Calculated properties

HSE06 gives FeMn2O6Ta in R3 a Young's modulus calculated with HSE06 of 189 GPa, a shear modulus G of 71.5 GPa and a bulk modulus K at the HSE06 level of 176 GPa.
HSE06 gives Hf2N4Zr in Cmcm a Young's modulus calculated with HSE06 of 354 GPa, a shear modulus G of 140.2 GPa, a bulk modulus K at the HSE06 level of 249 GPa and a Poisson's ratio ν (polycrystalline) of 0.263.